First-principles data

Compound	Symmetry	Method	Remark	ΔHf [eV per atom]
tetragonal Ca2Mg3Y	P4/mmm	r2SCAN	-	-0.09
tetragonal Sc5RhAg4	P4/mmm	HSE06	doubtful: it includes the strain energy of another functional's geometry	-0.47
monoclinic W6Ag	C2/m	r2SCAN-L	doubtful: it includes the strain energy of another functional's geometry	0.36
rhombohedral Mg3ZnPt6Si2	R3m	PBEsol	-	-0.74
orthorhombic RhCu5	Cmmm	PET-MAD-S 1.6 (machine-learned potential)	-	0.01
hexagonal Sc6NiPt3Cu6	P-6	PBEsol	-	-0.53
monoclinic RbCo3O6	C2/m	PBEsol	-	-1.27
Sc2ZrNi4Si4	Immm	AM05	doubtful: it includes the strain energy of another functional's geometry	-0.94